Simulation summary

Q: What does EAM (force field) give for Fe₄Co₃Ni₉ (space group No. 166)?
A: The second-order elastic constant C44 is 56.91 GPa and the Poisson's ratio (Hill) is 0.319.

Task: estimate the rev-vdW-DF2 result for the AuSb(112̄0) surface (space group No. 166) (film 4.1 angstroms in thickness) (remark: doubtful: it includes the strain energy of another functional's geometry).
Answer: surface energy σ 0.6 J m-2

Q: What does GGA-PBEsol give for a neutral Sc-on-Mg antisite (next to 2 La, 10 Mg and 2 Sc) in Mg6LaSc (space group P4/mmm) (32-atom cell)?
A: The electronic DOS in a window of about ±0.4 eV centered on the Fermi energy is 0.660 states/eV per atom.

Q: What does r2SCAN+rVV10 give for rutile-type ruthenium dioxide?
A: The electronic DOS in a window of about ±0.4 eV centered on the Fermi energy is 0.605 states/eV per atom.